A surface Zn atom (bonded to 3 O, and to F of the adsorbate; 1.8 Å below the adsorbate-free surface's top heavy atom) beside intact adsorbed ClF3 on InGaZnO₄ (amorphous, bare surface) (coverage 0.86 × 10¹⁴ cm⁻²) was studied in HSE06 ΔSCF on r2SCAN+rVV10 geometries (remark: its lab check passed, but had no case like this; one small patch, and a learned potential made the glass; partly dissociated, with a bond stretched by over 18%; its calibration, in a metal, may not carry over; at best metastable, as a reacted form is lower), where its binding energy Eb of the zinc 2p3/2 level with respect to the vacuum level of the surface without adsorbates (calibrated to one measured line) equals 1027.82 eV.

Within r2SCAN ΔSCF on r2SCAN+rVV10 geometries, fluorinated wurtzite ZnO(10-10), with 11.9 F per nm² (remark: its lab check passed, but had no case like this; the surface is metastable, as it has a lower form; its calibration, in a metal, may not carry over) is found to have a vacuum-referenced Zn 2p3/2 XPS binding energy of the interior component at a depth of roughly 6 Å (calibrated to a single measured peak) of 1027.90 eV.

A Zn atom (in CH3Zn; bonded to C, and to 3 Cu of the surface) of reacted ZnMe2 (split into CH3Zn (on Cu) and CH3 (on Cu)) on adsorbate-free Cu (111) facet (coverage 1.14 × 10¹⁴ cm⁻²) was studied in PBEsol ΔSCF on r2SCAN+rVV10 geometries (remark: its lab check passed, but had no case like this; its calibration, in a metal, may not carry over; other products may be lower), where its Zn 2p3/2 binding energy (referenced to the Fermi level, calibrated to one measured line) equals 1021.27 eV.

Within HSE06 ΔSCF on r2SCAN+rVV10 geometries, a Zn atom (in CH3Zn; bonded to C, and to Si of the surface) of reacted ZnMe2 (split into CH3Zn (on Si) and CH3 (on Si)) on pristine p(2×2)-reconstructed Si(100) with buckled dimers (coverage 0.85 × 10¹⁴ cm⁻²) (remark: its lab check passed, but had no case like this; its calibration, in a metal, may not carry over; other products may be lower) is found to have a binding energy Eb of the zinc 2p3/2 level with respect to the vacuum level of the surface without adsorbates (calibrated to one measured line) of 1027.38 eV.

A Zn atom (in C2H5Zn; bonded to C, and to 2 Ru of the surface) of reacted ZnEt2 (split into C2H5Zn (on Ru) and C2H5 (on Ru)) on clean RuAl(110) surface (coverage 1.00 × 10¹⁴ cm⁻²) was studied in r2SCAN ΔSCF on r2SCAN+rVV10 geometries (remark: its lab check passed, but had no case like this; its calibration, in a metal, may not carry over; other products may be lower), where its Zn 2p3/2 binding energy (referenced to the Fermi level, calibrated to one measured line) equals 1020.83 eV.

Within r2SCAN ΔSCF on r2SCAN+rVV10 geometries, a Zn atom (in C2H5Zn; bonded to C, and to 3 Ir of the surface) of reacted ZnEt2 (split into C2H5Zn (on Ir) and C2H5 (on Ir)) on Ir(111)-(2×2) with 0.25 ML of O in fcc sites (coverage 0.98 × 10¹⁴ cm⁻²) (remark: its lab check passed, but had no case like this; its calibration, in a metal, may not carry over; other products may be lower) is found to have a Zn 2p3/2 binding energy (referenced to the Fermi level, calibrated to one measured line) of 1020.88 eV.

Within RPBE ΔSCF on r2SCAN+rVV10 geometries, a Zn atom (bonded to 2 C, and to 2 Al of the surface) of intact adsorbed ZnEt2 on adsorbate-free Al (111) facet (coverage 0.91 × 10¹⁴ cm⁻²) (remark: its lab check passed, but had no case like this; its calibration, in a metal, may not carry over; at best metastable, as a reacted form is lower) is found to have a Zn 2p3/2 binding energy (referenced to the Fermi level, calibrated to one measured line) of 1021.29 eV.

A Zn atom (bonded to 4 O) of gaseous bis(acetylacetonato)zinc (Zn(acac)2) (isolated gas-phase molecule) was studied in RPBE ΔSCF on r2SCAN+rVV10 geometries (remark: its lab check passed, but lacked some of these elements; its calibration, in a metal, may not carry over), where its Zn 2p3/2 CEBE (vs. vacuum, calibrated to one measured line) equals 1026.91 eV.